PBE+D3(BJ) predicts that AlAsBN (space group P-6m2, no. 187) has a lowest optical phonon at the zone centre (negative if imaginary) of -130.2 cm⁻¹. PBE predicts that gallium(III) arsenide (+3% uniaxial strain along [110], other dimensions held) has a mean distance to the nearest neighbour of 2.510 Å, a shortest distance from As to its first shell of neighbours of 2.510 Å and a longest distance from As to its first shell of neighbours of 2.536 Å.